DFT results

With r2SCAN + transition-state theory with r2SCAN vibrations, we obtain for Ti5Si3 (space group P63/mcm, hexagonal) (Si excess of 0.2 at.%) (remark: this method missed its lab check on diffusion in compounds; a lower path may exist; uses lower magnetic states in which it wasn't relaxed) an Ea(Si, ⊥ c, 300 °C) for net transport, non-tracer of 4.60 eV, a lg(D⊥c/(cm²/s)) of Si, net-transport non-tracer diffusivity, T = 100 °C of -62.7, a lg(D⊥c/(cm²/s)) of Si, net-transport non-tracer diffusivity, T = 300 °C of -41.0, a lg(D⊥c/(cm²/s)) of Si, net-transport non-tracer diffusivity, T = 400 °C of -35.0, a D0,⟂c(Si), net-transport diffusion coefficient, not tracer of 0.3 cm²/s and an activation volume for net-transport (non-tracer) diffusion of Si in the basal plane of 0.35 atomic volumes.
With r2SCAN + transition-state theory with r2SCAN vibrations, we obtain for CaSi (space group Cmcm) (stoichiometric crystal) (remark: this method missed its lab check on diffusion in compounds; a lower path may exist; uses lower magnetic states in which it wasn't relaxed) an Arrhenius activation energy of the b-axis net-transport diffusion coefficient (not the tracer one) of Si at 300 °C of 3.32 eV, a lg D of Si parallel to b at 100 °C, mass-transport diffusivity rather than tracer diffusivity, D in cm² s⁻¹ of -43.9, a lg D of Si parallel to b at 300 °C, mass-transport diffusivity rather than tracer diffusivity, D in cm² s⁻¹ of -28.2, a lg D of Si parallel to b at 400 °C, mass-transport diffusivity rather than tracer diffusivity, D in cm² s⁻¹ of -23.8, a frequency factor D0 of the silicon net-transport diffusivity (not the tracer value), b-axis direction of 10 cm²/s and an activation volume of the non-tracer, net-transport diffusivity of Si in the [010] direction of -0.04 atomic volumes.
With RPBE + transition-state theory with r2SCAN vibrations, we obtain for ScSi (space group Cmcm) (0.2 at.% excess Si) (remark: the same calculation in r2SCAN missed its lab check on diffusion in compounds; a lower path may exist) an Arrhenius activation energy of the b-axis net-transport diffusion coefficient (not the tracer one) of Si at 300 °C of 2.29 eV, a lg D of Si parallel to b at 100 °C, mass-transport diffusivity rather than tracer diffusivity, D in cm² s⁻¹ of -36.0, a lg D of Si parallel to b at 300 °C, mass-transport diffusivity rather than tracer diffusivity, D in cm² s⁻¹ of -25.2 and a lg D of Si parallel to b at 400 °C, mass-transport diffusivity rather than tracer diffusivity, D in cm² s⁻¹ of -22.2.
Calculations on Pd2Si (space group P-62m, hexagonal) (Si excess of 0.2 at.%) with PBEsol + transition-state theory with r2SCAN vibrations (remark: the same calculation in r2SCAN missed its lab check on diffusion in compounds; the crystal distorts easily, so it may depend on the cell; a lower path may exist) yield an Arrhenius activation energy of the c-axis mass-transport diffusion coefficient of Si (not the tracer coefficient) at 300 °C of 0.00 eV.